| formula | case | theory | remark | number of free electrons per dopant | calculated band gap of the undoped host [eV] |
|---|---|---|---|---|---|
| bulk InAs (F-43m) in which Se substitutes for 6.25% of the As (N_Se = 1.1×10²¹ cm⁻³) | periodically repeated neutral impurity, at the pure host's r2SCAN+rVV10 lattice constants, SOC not included | HSE06 on r2SCAN geometries | not checked against measurements | 1 | 0.377 |